DFT results

With LDA, we obtain for Mg/Ti co-substituted wurtzite GaN with cation-site fractions of 8.33% Mg and 8.33% Ti ((0001) layer under equibiaxial strain of -2%, one Ga40Mg4Ti4N48 special quasi-random cell, domain-wall-free polarity inversion through the h-BN-like layered structure) (remark: the same calculation in r2SCAN+rVV10 missed its lab check; real films switch at far lower fields) an intrinsic coercive field from the path's steepest slope (forward) of 44.9 MV/cm and an intrinsic coercive field from the path's steepest slope (backward) of 42.4 MV/cm. Calculations on Pca2_1 Hf0.5Zr0.5O2:(Al,Gd) with 6.25% Al and 6.25% Gd on the cation sublattice and 3.12% charge-compensating V_O on the O sublattice (fully relaxed, one Hf14Zr14Al2Gd2O62 SQS, uniform shift-across (SA) switching path through Pbcm, O passing through the cation planes) with LDA (remark: the same calculation in r2SCAN+rVV10 missed its lab check; real films switch at far lower fields) yield an intrinsic coercive field from the path's steepest slope (forward) of 15.3 MV/cm and an intrinsic coercive field from the path's steepest slope (backward) of 17.7 MV/cm.